Relaxed structures from a DFT study of Be on Ga's site at the Ga core of the 90° Shockley partial in GaSb (F-43m)

They can include metastable forms and reference structures, such as a clean host or a free molecule. Learned potentials proposed many of the starting structures, and made any amorphous part.

The defect in the dipole's cell (BeGa287Sb288), relaxed in r2SCAN:
576
Lattice="21.2393 -21.3152 0.0118 23.7565 21.3152 -0.032 0 0 17.3492" pbc="T T T"
Sb 22.127 -18.206 0.012
Ga 24.607 -17.311 0.011
Sb 24.496 -14.654 0.008
Sb 16.975 -14.636 0.01
Ga 19.486 -13.749 0.013
Ga 26.969 -13.729 0.001
Sb 11.881 -11.092 0.021
Sb 19.445 -11.086 0.009
Sb 26.924 -11.085 -0.001
Ga 21.956 -10.207 0.006
Sb 29.427 -7.574 -0.005
Sb 21.985 -7.546 0.007
Ga 24.493 -6.658 0.002
Ga 31.917 -6.708 0.016
Ga 9.308 -6.611 0.017
Ga 16.984 -6.642 0.001
Sb 31.964 -4.056 0.015
Sb 24.61 -3.996 0.002
Sb 9.223 -3.945 0.018
Ga 4.151 -3.097 0.018
Ga 19.654 -3.106 0
Ga 27.121 -3.101 -0.006
Sb 20.005 -0.459 0.001
Ga 1.234 0.451 0.032
Sb 22.85 3.105 -0.004
Sb 38.351 3.064 0.005
Sb 15.506 3.241 -0.011
Ga 25.374 4.011 -0.005
Ga 40.849 4.02 -0.011
Ga 17.983 4.053 -0.002
Sb 33.097 6.607 0.023
Sb 18.062 6.686 0.004
Sb 25.498 6.669 -0.002
Ga 35.627 7.527 -0.006
Ga 20.545 7.563 -0.003
Ga 28.02 7.55 0.002
Sb 20.572 10.211 0.002
Sb 28.063 10.215 -0.001
Ga 15.592 11.026 0.024
Ga 23.059 11.109 -0.007
Ga 30.58 11.103 0.012
Sb 23.023 13.766 -0.01
Sb 30.558 13.775 -0.005
Ga 18.047 14.565 -0.015
Ga 25.516 14.66 -0.012
Sb 25.41 17.318 -0.019
Ga 20.4 18.18 -0.017
Sb 3.777 -0.442 0.096
Ga 8.615 0.503 0.079
Ga 33.072 3.912 0.069
Sb 15.576 13.667 0.066
Ga 34.464 -3.264 0.188
Ga 14.924 0.686 0.342
Sb 34.984 -0.684 0.695
Ga 12.625 0.73 1.343
Sb 37.624 -0.659 1.918
Sb 11.804 3.231 1.875
Sb 13.229 -3.853 2.007
Ga 9.449 7.549 2.049
Sb 30.631 -11.131 2.136
Ga 13.175 -6.541 2.097
Ga 15.857 -3.041 2.142
Sb 31.102 -0.5 2.121
Sb 23.725 -0.444 2.149
Ga 26.276 0.459 2.092
Ga 42.514 0.472 2.138
Ga 7.075 4.04 2.074
Ga 14.242 4.132 2.115
Sb 21.651 17.289 2.15
Ga 24.121 18.195 2.147
Sb 18.391 -18.191 2.178
Ga 20.884 -17.293 2.18
Sb 20.755 -14.64 2.176
Sb 28.203 -14.632 2.15
Ga 15.658 -13.792 2.179
Ga 23.251 -13.758 2.171
Sb 15.651 -11.103 2.171
Sb 23.203 -11.102 2.17
Ga 33.123 -10.299 2.155
Ga 10.623 -10.157 2.193
Ga 18.177 -10.206 2.18
Ga 25.695 -10.209 2.169
Sb 33.111 -7.671 2.164
Sb 25.716 -7.555 2.169
Sb 10.636 -7.459 2.18
Sb 18.213 -7.533 2.186
Ga 20.741 -6.658 2.177
Ga 28.211 -6.681 2.161
Sb 5.461 -3.959 2.194
Sb 20.865 -3.994 2.183
Sb 28.302 -4.022 2.163
Ga 38.002 -3.275 2.167
Ga 30.796 -3.159 2.187
Ga 23.392 -3.094 2.167
Ga 7.971 -3.006 2.223
Sb 16.397 -0.424 2.239
Ga 18.891 0.448 2.199
Ga 5.093 0.462 2.245
Sb 4.623 3.105 2.159
Sb 19.14 3.104 2.169
Sb 26.634 3.107 2.151
Ga 36.935 3.862 2.166
Ga 21.637 3.999 2.168
Ga 29.204 3.969 2.16
Sb 29.294 6.644 2.162
Sb 36.885 6.572 2.156
Sb 14.341 6.746 2.158
Sb 21.759 6.656 2.166
Ga 31.839 7.509 2.205
Ga 16.835 7.552 2.172
Ga 24.257 7.562 2.166
Sb 16.848 10.185 2.187
Sb 24.303 10.223 2.165
Sb 31.868 10.205 2.178
Ga 19.324 11.082 2.17
Ga 26.808 11.119 2.165
Sb 19.288 13.73 2.169
Sb 26.789 13.783 2.16
Ga 21.762 14.635 2.16
Ga 29.298 14.689 2.167
Sb 23.776 20.855 2.157
Ga 35.585 -6.823 2.274
Sb 34.287 3.01 2.291
Sb 35.559 -4.19 2.375
Sb 7.686 -0.342 2.402
Ga 33.548 0.444 2.611
Sb 12.656 -0.353 3.862
Ga 12.077 -2.952 4.223
Sb 41.227 -0.464 4.244
Ga 29.87 0.447 4.241
Ga 38.653 0.452 4.2
Ga 10.707 4.077 4.16
Sb 10.648 6.714 4.24
Sb 22.141 -18.201 4.345
Ga 24.624 -17.305 4.339
Sb 24.487 -14.657 4.34
Sb 16.971 -14.649 4.342
Ga 19.485 -13.761 4.342
Ga 26.97 -13.775 4.326
Sb 19.448 -11.099 4.342
Sb 26.909 -11.128 4.333
Ga 29.396 -10.273 4.309
Ga 14.395 -10.155 4.33
Ga 21.958 -10.217 4.338
Sb 21.99 -7.557 4.338
Sb 29.383 -7.636 4.326
Sb 14.412 -7.461 4.304
Ga 31.88 -6.857 4.331
Ga 24.492 -6.659 4.334
Sb 31.88 -4.238 4.33
Sb 24.608 -4.002 4.331
Ga 4.119 -3.113 4.349
Ga 19.621 -3.084 4.348
Ga 27.113 -3.111 4.327
Sb 3.763 -0.454 4.348
Sb 27.382 -0.455 4.302
Ga 1.253 0.461 4.326
Sb 15.414 3.104 4.261
Sb 22.864 3.105 4.332
Sb 38.32 3.097 4.319
Sb 8.215 3.233 4.309
Ga 17.904 3.981 4.327
Ga 25.39 4.006 4.323
Ga 40.845 4.007 4.306
Sb 18.029 6.635 4.339
Sb 25.513 6.671 4.328
Ga 20.518 7.529 4.333
Ga 35.628 7.512 4.335
Ga 13.12 7.583 4.326
Ga 28.036 7.563 4.326
Sb 13.113 10.21 4.338
Sb 20.557 10.182 4.333
Sb 28.087 10.238 4.327
Ga 23.043 11.092 4.334
Ga 30.61 11.149 4.337
Sb 23.011 13.75 4.329
Sb 30.622 13.838 4.328
Ga 18.051 14.592 4.347
Ga 25.502 14.644 4.326
Sb 25.388 17.301 4.318
Ga 20.408 18.199 4.314
Sb 11.882 -11.103 4.355
Ga 16.959 -6.605 4.353
Ga 9.389 -6.49 4.357
Sb 39.215 -4.074 4.361
Sb 17.047 -3.932 4.362
Sb 9.413 -3.779 4.356
Sb 19.983 -0.437 4.418
Ga 15.143 0.435 4.39
Ga 22.534 0.454 4.357
Sb 30.433 3.064 4.357
Sb 33.091 6.596 4.406
Ga 15.613 11.023 4.365
Sb 15.6 13.652 4.406
Ga 34.289 -3.293 4.541
Ga 33.055 3.899 4.466
Ga 8.783 0.667 4.684
Sb 33.801 -0.698 5.065
Ga 11.066 0.653 5.698
Sb 31.149 -0.673 6.261
Sb 37.665 -0.505 6.433
Ga 42.494 0.458 6.418
Sb 11.814 3.145 6.356
Ga 9.436 7.56 6.431
Sb 18.366 -18.203 6.511
Ga 20.867 -17.307 6.512
Sb 20.743 -14.651 6.516
Sb 28.189 -14.615 6.518
Ga 23.241 -13.77 6.512
Ga 15.705 -13.739 6.511
Sb 15.675 -11.068 6.496
Sb 23.192 -11.113 6.511
Sb 30.631 -11.115 6.484
Ga 33.117 -10.261 6.518
Ga 10.623 -10.162 6.523
Ga 18.198 -10.195 6.508
Ga 25.683 -10.224 6.499
Sb 25.698 -7.574 6.504
Sb 33.108 -7.633 6.529
Sb 10.635 -7.465 6.522
Sb 18.231 -7.533 6.503
Ga 20.756 -6.657 6.506
Ga 28.193 -6.721 6.497
Ga 13.17 -6.544 6.492
Sb 28.253 -4.075 6.501
Sb 5.431 -3.997 6.51
Sb 20.878 -3.999 6.501
Sb 13.215 -3.851 6.478
Ga 30.742 -3.275 6.478
Ga 37.961 -3.171 6.509
Ga 23.405 -3.101 6.502
Ga 7.929 -3.043 6.506
Sb 23.749 -0.452 6.514
Ga 26.257 0.476 6.493
Sb 4.603 3.117 6.506
Sb 19.113 3.093 6.501
Sb 26.614 3.121 6.503
Ga 14.3 3.997 6.459
Ga 21.626 3.986 6.495
Ga 29.165 4.006 6.496
Ga 37.041 3.991 6.526
Ga 7.057 4.065 6.508
Sb 14.324 6.648 6.48
Sb 21.752 6.647 6.501
Sb 29.279 6.671 6.505
Sb 36.951 6.66 6.502
Ga 16.81 7.518 6.509
Ga 24.255 7.546 6.496
Ga 31.816 7.548 6.541
Sb 16.839 10.161 6.531
Sb 24.298 10.207 6.499
Sb 31.859 10.229 6.515
Ga 19.321 11.054 6.502
Ga 26.804 11.098 6.497
Sb 19.297 13.701 6.5
Sb 26.776 13.761 6.492
Ga 21.761 14.642 6.496
Ga 29.282 14.658 6.491
Sb 21.656 17.302 6.487
Ga 24.129 18.208 6.486
Sb 23.803 20.871 6.462
Ga 35.594 -6.808 6.579
Sb 35.566 -4.176 6.648
Ga 15.811 -3.003 6.553
Sb 7.338 -0.429 6.615
Ga 4.858 0.457 6.555
Ga 18.67 0.451 6.579
Sb 34.52 3.063 6.635
Sb 16.067 -0.345 6.735
Ga 35.238 0.489 6.944
Sb 11.068 -0.405 8.211
Ga 30.135 0.449 8.543
Sb 14.443 -7.507 8.64
Ga 11.719 -2.997 8.555
Sb 27.549 -0.46 8.594
Sb 41.387 -0.466 8.625
Ga 38.904 0.436 8.552
Sb 30.471 3.092 8.636
Ga 10.693 4.081 8.557
Sb 10.644 6.708 8.609
Ga 13.131 7.545 8.648
Sb 22.125 -18.205 8.686
Ga 24.604 -17.309 8.684
Sb 24.491 -14.652 8.682
Sb 16.976 -14.636 8.685
Ga 19.487 -13.749 8.687
Ga 26.96 -13.721 8.675
Sb 11.881 -11.091 8.696
Sb 19.446 -11.087 8.684
Sb 26.921 -11.079 8.673
Ga 14.405 -10.186 8.668
Ga 21.957 -10.208 8.68
Ga 29.415 -10.219 8.654
Sb 29.427 -7.572 8.669
Sb 21.986 -7.547 8.681
Ga 24.494 -6.659 8.677
Ga 31.918 -6.708 8.69
Ga 9.306 -6.613 8.692
Ga 16.984 -6.643 8.675
Sb 31.965 -4.056 8.69
Sb 39.207 -4.103 8.654
Sb 17.104 -3.982 8.669
Sb 24.611 -3.997 8.676
Sb 9.216 -3.948 8.694
Ga 4.15 -3.099 8.692
Ga 19.654 -3.106 8.675
Ga 27.122 -3.104 8.668
Sb 20.006 -0.459 8.674
Ga 1.232 0.452 8.707
Ga 22.519 0.457 8.657
Sb 8.268 3.111 8.656
Sb 22.845 3.105 8.671
Sb 38.354 3.064 8.679
Sb 15.512 3.231 8.673
Ga 33.072 3.912 8.743
Ga 25.371 4.01 8.67
Ga 40.852 4.02 8.664
Ga 17.989 4.052 8.675
Sb 33.097 6.607 8.698
Sb 18.061 6.685 8.68
Sb 25.496 6.668 8.673
Ga 28.019 7.549 8.676
Ga 35.627 7.528 8.669
Ga 20.545 7.562 8.672
Sb 13.121 10.175 8.657
Sb 20.572 10.21 8.676
Sb 28.062 10.214 8.673
Ga 15.605 11.039 8.7
Ga 23.058 11.108 8.667
Ga 30.579 11.102 8.687
Sb 15.581 13.677 8.741
Sb 23.022 13.765 8.665
Sb 30.557 13.773 8.67
Ga 18.052 14.571 8.659
Ga 25.515 14.659 8.663
Sb 25.409 17.317 8.656
Ga 20.402 18.183 8.657
Sb 3.774 -0.443 8.773
Ga 8.596 0.435 8.758
Ga 34.464 -3.264 8.862
Ga 14.943 0.671 9.013
Sb 34.985 -0.683 9.369
Ga 12.656 0.67 10.023
Sb 37.624 -0.657 10.592
Sb 13.227 -3.848 10.686
Sb 11.869 3.155 10.713
Sb 28.19 -14.621 10.827
Ga 23.251 -13.758 10.849
Sb 15.652 -11.103 10.845
Sb 23.204 -11.102 10.846
Sb 30.627 -11.107 10.821
Ga 33.126 -10.295 10.836
Ga 25.695 -10.207 10.848
Sb 33.112 -7.668 10.839
Sb 25.716 -7.555 10.845
Ga 28.212 -6.683 10.839
Ga 13.174 -6.538 10.772
Sb 28.303 -4.024 10.838
Ga 38.002 -3.273 10.842
Ga 23.392 -3.095 10.841
Ga 15.858 -3.042 10.817
Sb 31.102 -0.5 10.795
Sb 23.725 -0.444 10.824
Ga 26.276 0.459 10.766
Ga 42.515 0.473 10.814
Sb 4.601 3.104 10.844
Sb 26.633 3.106 10.825
Ga 36.936 3.862 10.841
Ga 21.634 3.999 10.845
Ga 29.204 3.968 10.834
Ga 7.04 4.057 10.798
Ga 14.285 4.14 10.809
Sb 29.294 6.644 10.836
Sb 36.885 6.572 10.83
Sb 21.758 6.656 10.842
Sb 14.344 6.751 10.847
Ga 9.424 7.579 10.78
Ga 24.256 7.561 10.841
Sb 24.302 10.222 10.84
Ga 19.326 11.083 10.846
Ga 26.807 11.118 10.84
Sb 19.289 13.731 10.844
Sb 26.788 13.782 10.835
Ga 21.763 14.635 10.835
Ga 29.297 14.687 10.842
Sb 21.652 17.29 10.825
Ga 24.122 18.196 10.823
Sb 23.778 20.855 10.833
Sb 18.394 -18.19 10.854
Ga 20.888 -17.292 10.859
Sb 20.755 -14.64 10.852
Ga 15.658 -13.792 10.854
Ga 10.623 -10.156 10.868
Ga 18.178 -10.206 10.855
Sb 10.636 -7.458 10.856
Sb 18.213 -7.533 10.861
Ga 20.742 -6.658 10.852
Sb 5.458 -3.963 10.87
Sb 20.865 -3.994 10.857
Ga 30.796 -3.16 10.862
Ga 7.967 -3.013 10.906
Sb 16.407 -0.428 10.919
Ga 18.899 0.448 10.875
Ga 5.088 0.461 10.924
Sb 19.137 3.104 10.851
Ga 31.839 7.509 10.879
Ga 16.84 7.553 10.85
Sb 16.85 10.187 10.864
Sb 31.868 10.205 10.853
Ga 35.586 -6.82 10.95
Sb 35.559 -4.188 11.05
Sb 34.288 3.01 10.965
Sb 7.678 -0.351 11.098
Ga 33.548 0.443 11.286
Sb 12.658 -0.355 12.562
Ga 12.075 -2.953 12.908
Sb 41.227 -0.464 12.919
Ga 29.87 0.447 12.915
Ga 38.653 0.452 12.875
Ga 10.689 4.09 12.945
Sb 10.648 6.724 12.939
Sb 22.141 -18.2 13.027
Ga 24.624 -17.305 13.035
Sb 24.487 -14.656 13.019
Sb 16.971 -14.649 13.017
Ga 19.485 -13.76 13.018
Ga 26.969 -13.774 13.019
Sb 11.882 -11.103 13.029
Sb 19.449 -11.099 13.016
Sb 26.909 -11.127 13.011
Ga 29.396 -10.272 13.005
Ga 14.395 -10.154 13.004
Ga 21.958 -10.217 13.014
Sb 21.99 -7.557 13.013
Sb 29.383 -7.635 13.007
Sb 14.412 -7.46 12.978
Ga 31.881 -6.857 13.009
Ga 24.492 -6.659 13.011
Ga 16.959 -6.605 13.027
Ga 9.389 -6.49 13.034
Sb 31.88 -4.238 13.005
Sb 39.216 -4.074 13.036
Sb 24.608 -4.002 13.006
Sb 17.047 -3.933 13.038
Sb 9.413 -3.779 13.038
Ga 4.119 -3.112 13.027
Ga 19.621 -3.084 13.022
Ga 27.113 -3.111 13.002
Sb 3.763 -0.453 13.029
Sb 27.382 -0.455 12.976
Ga 1.254 0.462 13.004
Ga 22.535 0.454 13.032
Sb 15.414 3.102 12.965
Sb 22.865 3.105 13.007
Sb 30.433 3.064 13.031
Sb 38.321 3.097 12.994
Sb 8.203 3.235 13.002
Ga 17.903 3.98 13.015
Ga 25.391 4.006 12.997
Ga 40.845 4.007 12.981
Sb 18.028 6.635 13.019
Sb 25.513 6.671 13.002
Ga 20.517 7.528 13.009
Ga 35.628 7.511 13.01
Ga 13.123 7.585 13.02
Ga 28.036 7.564 13.001
Sb 13.114 10.211 13.017
Sb 20.556 10.182 13.009
Sb 28.087 10.238 13.002
Ga 15.614 11.024 13.042
Ga 23.043 11.092 13.009
Ga 30.61 11.149 13.012
Sb 23.011 13.75 13.005
Sb 30.622 13.839 13.003
Ga 18.051 14.592 13.022
Ga 25.502 14.644 13.001
Sb 25.388 17.301 12.993
Ga 20.408 18.199 12.988
Sb 19.985 -0.437 13.096
Ga 15.15 0.432 13.067
Ga 33.055 3.899 13.14
Sb 33.091 6.596 13.08
Sb 15.6 13.653 13.081
Ga 34.289 -3.293 13.216
Ga 8.808 0.673 13.365
Sb 33.8 -0.698 13.741
Ga 11.091 0.722 14.391
Sb 31.148 -0.672 14.936
Sb 37.665 -0.506 15.107
Ga 42.493 0.457 15.093
Ga 14.236 3.98 15.14
Sb 23.801 20.87 15.137
Sb 18.364 -18.203 15.187
Ga 20.864 -17.307 15.191
Sb 20.742 -14.651 15.192
Sb 28.201 -14.623 15.195
Ga 23.241 -13.771 15.191
Ga 15.705 -13.74 15.185
Sb 15.675 -11.069 15.169
Sb 23.192 -11.113 15.187
Sb 30.636 -11.134 15.17
Ga 33.114 -10.263 15.2
Ga 10.623 -10.163 15.197
Ga 18.198 -10.195 15.182
Ga 25.684 -10.225 15.178
Sb 25.697 -7.574 15.18
Sb 33.107 -7.635 15.205
Sb 10.636 -7.466 15.197
Sb 18.231 -7.533 15.178
Ga 20.755 -6.657 15.18
Ga 28.192 -6.718 15.176
Ga 13.171 -6.546 15.167
Sb 28.253 -4.073 15.178
Sb 5.436 -3.991 15.186
Sb 20.878 -3.999 15.176
Sb 13.218 -3.855 15.156
Ga 30.741 -3.275 15.154
Ga 37.96 -3.172 15.184
Ga 23.405 -3.101 15.177
Ga 7.932 -3.028 15.189
Ga 15.811 -2.999 15.228
Sb 23.749 -0.452 15.189
Ga 4.87 0.46 15.232
Ga 26.257 0.477 15.167
Sb 4.622 3.119 15.193
Sb 19.119 3.092 15.182
Sb 26.615 3.121 15.177
Sb 11.727 3.205 15.183
Ga 21.629 3.986 15.171
Ga 29.165 4.006 15.17
Ga 37.04 3.991 15.201
Ga 7.086 4.053 15.235
Sb 14.318 6.636 15.168
Sb 21.754 6.648 15.176
Sb 29.279 6.671 15.179
Sb 36.951 6.66 15.177
Ga 9.459 7.537 15.167
Ga 16.8 7.515 15.186
Ga 24.256 7.547 15.171
Ga 31.816 7.548 15.216
Sb 16.836 10.158 15.207
Sb 24.3 10.208 15.174
Sb 31.86 10.23 15.19
Ga 19.319 11.053 15.178
Ga 26.806 11.1 15.172
Sb 19.296 13.7 15.174
Sb 26.778 13.764 15.167
Ga 21.76 14.641 15.171
Ga 29.285 14.663 15.166
Sb 21.655 17.301 15.162
Ga 24.128 18.207 15.161
Ga 35.593 -6.81 15.255
Sb 35.565 -4.177 15.323
Sb 7.354 -0.411 15.301
Ga 18.667 0.451 15.256
Sb 34.52 3.063 15.31
Sb 16.063 -0.341 15.417
Ga 35.237 0.489 15.619
Sb 11.072 -0.401 16.882
Ga 11.725 -2.987 17.23
Ga 30.135 0.45 17.218
Ga 38.902 0.436 17.227
Be 10.682 4.088 17.232
Ga 14.406 -10.188 17.343
Ga 29.419 -10.221 17.33
Sb 14.445 -7.509 17.315
Sb 39.204 -4.107 17.328
Sb 17.104 -3.981 17.343
Sb 27.549 -0.458 17.269
Sb 41.385 -0.468 17.299
Ga 22.518 0.457 17.332
Sb 30.471 3.093 17.31
Sb 8.432 3.183 17.331
Sb 10.644 6.531 17.284
Ga 13.075 7.515 17.321
Sb 13.11 10.15 17.331
